Simulation summary

## reaction Ru(chd)(CO)3* → Ru(cyclo[CH2CHCHCHCHCH])(CO)3* + H* on Al-terminated RuAl(100) precovered with 22.3 Ru per nm², 1.61 nm² cell, chd: 1,3-cyclohexadiene
RPBE//rev-vdW-DF2 results
remark: the program warned about an electronic state; the layer rearranges into a higher form than its reference, and a lower one may exist; the search may have missed a lower arrangement of the layer; it binds differently on the clean surface; further bonds break past the saddle
TS energy shift, covered minus clean surface, gas-referenced: -2.85 eV

## SiH3–Cl bond-breaking step SiH3Cl* → SiH3* + Cl* on Si-terminated CoSi2(111) with 1.3 iPr-amd nm⁻² preadsorbed, 1.49 nm² cell, iPr-amd: N,N'-diisopropylacetamidinate
harmonic transition-state theory on RPBE//rev-vdW-DF2 results
log10 kb (s⁻¹ per site, unit coverages) at 300 °C: -3.8
common logarithm of the reaction probability per surface collision from the gas phase at 300 °C, layer blocking not included: -20.0

## BBr3 + SiCl4 → BBr2Cl + SiBrCl3 (gas-phase ligand exchange)
r²SCAN-D4//ωB97X-D3(BJ) results
remark: not checked against measurements
298 K activation enthalpy for the singlet channel measured from the separated-reactant asymptote: 133.1 kJ/mol

## ZrN (Fm-3m), K migration by the vacancy mechanism, on Zr's site, paired with a vacancy of Zr
r2SCAN meta-GGA results
QTAIM charge of K in the ground-state configuration: 0.61 e
m_K, lowest-energy state: 0 μ_B
ΔV_rel (ground state): 3.3 Å3
d_min(K-N) in the lowest-energy configuration: 2.45 Å